Calculated properties

B₄Ni₄Y (P4₂/nmc); GGA-PBE; formation energy: -0.4 eV/atom
SSc₂SeTe, 2D sheet; LDA; ionization potential: 5.8 eV
NbP₂Ta (P6̄m2); LDA; density of states within about 0.2 eV of the Fermi level: 0.185 states/eV per atom; mean Fermi velocity: 3.488 10⁵ m/s
O₆SnSr₂Zr (I4/m), biaxial ε∥ = -2%, (110) plane; GGA-PBEsol (remark: doubtful); hole mass (harmonic mean over directions): 2.200 m_e
TiWO5 (I4mm); GGA-PBE; formation energy: -2.4 eV/atom
Fe₂NiPt (Pmmm); LDA; density of states within about 0.2 eV of the Fermi level: 0.707 states/eV per atom; mean Fermi velocity: 3.692 10⁵ m/s; spin polarisation near the Fermi level: -30.83 %; largest spin moment on one atom: 2.577 μB
ReTe₄W (P6̄m2); LDA; density of states within about 0.2 eV of the Fermi level: 0.643 states/eV per atom; largest spin moment on one atom: 0.060 μB
O₄ScTa (P4̄m2), at the lattice parameters of YTaO₄; GW (G0W0@PBE); calculated band gap: 3.8 eV